According to PBEsol on HSE06 geometries, a Li interstitial next to a Ga-for-Si substitution in α-quartz silicon dioxide (-1 charge state, S = 1/2, symmetry close to C1) (remark: this charge is never the stable one) has a total spin-up minus spin-down population of the Ga atoms of 0.41 electrons, a total spin-up minus spin-down population of the Li atoms of 0.01 electrons, a total spin-up minus spin-down population of the O atoms of 0.53 electrons and a total spin-up minus spin-down population of the Si atoms of 0.06 electrons.
According to DD-PBE0 on HSE06 geometries, a Ge-for-Zr substitution next to a Ga-for-Zr substitution in monoclinic zirconium oxide [P2₁/c, No. 14] (0 charge state, S = 1/2, symmetry close to C1) (remark: a lower, rearranged state exists) has a total spin-up minus spin-down population of the Ga atoms of -0.01 electrons, a total spin-up minus spin-down population of the Ge atoms of -0.01 electrons, a total spin-up minus spin-down population of the O atoms of 1.02 electrons and a total spin-up minus spin-down population of the Zr atoms of -0.01 electrons.
According to HSE06, a Li interstitial next to a Mn-for-Ga substitution in wurtzite gallium(III) nitride (charge state 0, total spin 5/2, point group approx. Cs) has a total spin-up minus spin-down population of the Ga atoms of 0.11 electrons, a total spin-up minus spin-down population of the Li atoms of 0.04 electrons, a total spin-up minus spin-down population of the Mn atoms of 4.53 electrons and a total spin-up minus spin-down population of the N atoms of 0.32 electrons.
At the DD-PBE0 on HSE06 geometries level, a Si-for-Ga substitution next to an O-for-P substitution in zinc blende gallium(III) phosphide (charge state +1, total spin 1/2, point group approx. Cs) (remark: this charge is never the stable one) shows a total spin-up minus spin-down population of the Ga atoms of 0.61 electrons, a total spin-up minus spin-down population of the O atoms of 0.09 electrons, a total spin-up minus spin-down population of the P atoms of 0.28 electrons and a total spin-up minus spin-down population of the Si atoms of 0.02 electrons.